| Crystal | Case | Functional | Remark | Position of the +3/+2 defect level above the bixbyite In2O3 valence band maximum [eV] |
|---|---|---|---|---|
| N on O's site near the interface of amorphous Al2O3 on bixbyite In2O3(001) | 7.2 Å into the bixbyite In2O3 from interface 1 | HSE06 hybrid DFT | one site in one model; includes a wider rearrangement of the stack; this method missed its lab check | 1.07 |